First-principles data

bare W(110), reaction MoO2Cl2 → MoOCl2* + O* at a full inhibitor layer of butanethiol (bound by BuSH → C4H9S* + ½ H2; 6.1 per nm²), 1.48 nm² cell, gas at 10 Pa by transition-state theory on r2SCAN+rVV10 (remark: not checked against measurements; from a constrained structure, not a true saddle; the adsorbed precursor is ionized, so this holds only at about one per cell; the inhibitors move aside, over an unknown barrier; the top may be a constrained point on the way into the layer; with estimated vibrations) → log10 of the prefactor of the reaction from the adsorbed state in s⁻¹ (400 °C) 12.2, log10 of the rate constant of the reaction from the adsorbed state in s⁻¹ (400 °C) -7.6